monoclinic CoAl$_{2}$Sn$_{2}$ in C2/m by mBEEF (remark: doubtful: it includes the strain energy of another functional's geometry) -> E$_{f}$ -0.04 eV atom⁻¹
AlB2-type YSi$_{2}$ by SevenNet-0 (machine-learned potential) -> E$_{f}$ -0.54 eV atom⁻¹
hexagonal Hf$_{4}$AuCuC$_{2}$ in P-6m2 by MACE-MPA-0 (machine-learned potential) -> E$_{f}$ -0.63 eV atom⁻¹
tetragonal BaLa$_{2}$PdO$_{5}$ in P4/mbm by DFT-HSE06 -> E$_{f}$ -2.81 eV atom⁻¹
monoclinic Ba$_{2}$Zn$_{2}$Ge in C2/c by DFT-HSE06 -> E$_{f}$ -0.27 eV atom⁻¹
tetragonal Zn$_{2}$Cd$_{2}$S$_{3}$Se in P4/mmm by DFT-HSE06 (remark: doubtful: it includes the strain energy of another functional's geometry) -> E$_{f}$ -0.55 eV atom⁻¹
triclinic CdS$_{2}$O$_{7}$ in P-1 by DFT-r2SCAN (remark: doubtful: it includes the strain energy of another functional's geometry) -> E$_{f}$ -1.45 eV atom⁻¹
InBAs2 in R3m by BEEF-vdW -> E$_{f}$ 0.27 eV atom⁻¹
tetragonal Li$_{5}$PO in P4/mmm by DFT-HSE06 -> E$_{f}$ -1.09 eV atom⁻¹
rhombohedral Sr$_{2}$MnBr$_{6}$ in R-3 by DFT (LDA) (remark: doubtful: it includes the strain energy of another functional's geometry) -> E$_{f}$ -1.85 eV atom⁻¹
cubic HfNi$_{4}$Zn in F-43m by DFT-PBEsol -> E$_{f}$ -0.44 eV atom⁻¹
Pd3Ge in Fm-3m by DFT-r2SCAN -> E$_{f}$ -0.29 eV atom⁻¹